DFT results

Task: estimate the r2SCAN+rVV10 result for a neutral As vacancy (site 1 of 2) in MnHfAs2O8 [I-4m2] (36-atom cell) (remark: not the ground state).
Answer: total magnetic moment per cell 10 Bohr magnetons and largest local spin magnetic moment μ_spin 4.068 Bohr magnetons

Task: estimate the PBEsol result for Co2Ga3Ni [P4/mmm].
Answer: elastic constant C33 207.9 GPa, elastic constant C44 114.8 GPa, Hill-averaged Poisson ratio 0.346, polycrystalline P-wave velocity 5.514 km/s, S-wave velocity of the polycrystalline material 2.679 km/s and Debye characteristic temperature from elastic data 395.8 K

Task: estimate the r2SCAN result for a neutral Ga vacancy (site 3 of 4) in Ga4Al3AsSb6 [P1] (42-atom cell) (remark: doubtful: the moment doesn't fit the electron count, so bands are partly filled on this k-mesh).
Answer: total magnetic moment per cell 1.216 Bohr magnetons and largest local spin magnetic moment μ_spin 0.126 Bohr magnetons

Q: What does SevenNet-0 (machine-learned potential) give for CuMnPt12Ta2 [I4/mmm]?
A: The S-wave velocity of the polycrystalline material is 1.583 km/s and the Debye characteristic temperature from elastic data is 213.9 K.

Task: estimate the PBEsol result for Al3GaInPt [I212121].
Answer: formation energy -0.38 eV per atom

Task: estimate the r2SCAN result for N3NbTiW [P-6].
Answer: density of electronic states g(E) within roughly 0.4 eV on either side of the Fermi level 0.069 states/eV per atom

Task: estimate the MACE-MPA-0 (machine-learned potential) result for Ni3Co [P63/mmc].
Answer: formation energy 0.01 eV per atom

Q: What does r2SCAN+rVV10 give for a substitutional Pb impurity at the Cu site (Pb_Cu) in CuGaHg2Te4 [I-42m] (on 1 of 4 sublattice sites) (remark: doubtful)?
A: The substitutional energy is 1.13 eV.

Task: estimate the HSE06 result for a slab cut parallel to the (010) plane of Br3CaIn (about 14 Å thick, with lithium in place of the outermost indium).
Answer: ionization energy 6.45 eV

Task: estimate the PBEsol result for Al8CdMn3Si [Cm] (distant dopant pair).
Answer: calculated HOMO-LUMO gap 0.000 eV

Task: estimate the r2SCAN result for IrTiV3Zr [R3m].
Answer: bulk modulus B 193 GPa

Task: estimate the SevenNet-l3i5 (machine-learned potential) result for Cd2K2SSeTe [Cm].
Answer: polycrystalline shear modulus in the Voigt-Reuss-Hill approximation 7.26 GPa, isotropic Young's modulus in the Voigt–Reuss–Hill (VRH) scheme 18.92 GPa, ω_max(Γ) of the simulation cell 287.6 cm-1, mixing energy relative to K2Cd2STe2 and K2Cd2SSe2 in the C2/m structure 3.001 meV atom⁻¹, Hill-averaged Poisson ratio 0.303 and polycrystalline P-wave velocity 2.576 km/s

Task: estimate the HISS result for Rh4Sc3Zn(10-10) [R-3m] (3.8 Å thick film).
Answer: density of electronic states g(E) within roughly 0.2 eV on either side of the Fermi level 0.356 states/eV per atom

Q: What does r2SCAN+D3(BJ) give for NbSe2IBr [P-1]?
A: The average volume per atom is 28.0 A^3/atom.

Q: What does PET-OMAD-S (machine-learned potential) give for Bi2Ga2HfPt4Zr3 [C2]?
A: The average volume per atom is 20.9 A^3/atom.

Task: estimate the HISS+SOC result for Cu2HfSe3 [P21/m].
Answer: electron effective mass m* 0.53 m_0

Q: What does PBEsol+SOC give for a substitutional P impurity at the O site (P_O) in cubic BaO3Zr [Pm-3m] (8.33% P-doped)?
A: The total magnetic moment per cell is 0.999 Bohr magnetons, the largest local spin magnetic moment μ_spin is 0.296 Bohr magnetons and the magnitude of the largest atomic orbital magnetic moment is 0.019 Bohr magnetons.

Task: estimate the vdW-DF-C09 result for Cu5Rh(100) [Cmmm] (5.5 Å thick film) (remark: doubtful).
Answer: work function Φ 4.93 eV

Task: estimate the r2SCAN result for In4NbRh5(110) [P4/mmm] (8.6 Å thick film).
Answer: density of electronic states g(E) within roughly 0.2 eV on either side of the Fermi level 0.646 states/eV per atom

Task: estimate the r2SCAN result for CHf2Rh6(111) [Fm-3m] (9.2 Å thick film).
Answer: mean distance to the closest neighbouring atom 2.178 Å, film thickness measured between the outermost atomic centers 6.792 Å and separation of the closest pair of atoms 1.979 Å

Q: What does r2SCAN give for neutral Au on the Pt site (Au_Pt) in Au8CaPt4 [C2/m] (relative to the pure elements, supercell of 26 atoms)?
A: The formation enthalpy is 0.09 eV.

Q: What does r2SCAN give for Au substituting for In in Mg5Zn2In [Fmmm] (1 in 4)?
A: The density of electronic states g(E) within roughly 0.4 eV on either side of the Fermi level is 0.335 states/eV per atom.

Q: What does optB88-vdW give for a neutral vacant La site (Va_La) (next to 1 In and 5 Te) in InLa5Te4 [I4/m] (relative to the pure elements, supercell of 30 atoms)?
A: The formation enthalpy is 2.20 eV.

Q: What does r2SCAN+SOC give for InNTi3(010) [C2/m] (8.3 Å thick film) (remark: doubtful: it includes the strain energy of another functional's geometry)?
A: The surface energy per unit area is 1.74 J m-2.

Q: What does MS1 give for a neutral O vacancy (site 1 of 4) in MgCd3Zn2O6 [R3] (24-atom cell, from the pure elements) (remark: doubtful: it includes the strain energy of another functional's geometry)?
A: The formation enthalpy is 2.02 eV.

Task: estimate the PBEsol result for a substitutional Bi impurity at the Ge site (Bi_Ge) (next to 4 Si) in GeSi [Imm2] (on 1 of 16 sublattice sites).
Answer: substitutional energy 1.39 eV

Task: estimate the PBEsol result for Ag2BaIn2(100) [P4/nmm] (9.5 Å thick film) (remark: doubtful: the cells may differ in a second way, such as a distortion that only some of them made, so their differences needn't come from the stated change).
Answer: work function Φ 3.55 eV

Q: What does r2SCAN give for a substitutional Au impurity at the Ni site (Au_Ni) in NiPb3Y5 [P63/mcm] (on 1 of 4 sublattice sites)?
A: The density of electronic states g(E) within roughly 0.4 eV on either side of the Fermi level is 0.672 states/eV per atom.

Task: estimate the LDA result for a substitutional Sb impurity at the Mg site (Sb_Mg) (site 2 of 3) in Mg5O8Zn3 [P2/m] (on 1 of 10 sublattice sites) (remark: doubtful: it includes the strain energy of another functional's geometry).
Answer: substitutional energy 7.99 eV

Task: estimate the PET-OMat-S (machine-learned potential) result for the (100) surface of Hf2TaSi2 [P4/mbm] (13.6 Å film).
Answer: surface energy per unit area 2.50 J m-2

Q: What does r2SCAN give for a slab cut parallel to the (11-20) plane of C4VWZr2 (about 8 Å thick, with tantalum in place of the outermost zirconium) (remark: doubtful: the cells may differ in a second way, such as a distortion that only some of them made, so their differences needn't come from the stated change)?
A: The work function Φ is 4.08 eV.

Task: estimate the vdW-DF2 result for InNi2Np2(100) [P4/mbm] (3.5 Å thick film) (remark: not the ground state).
Answer: work function Φ 3.25 eV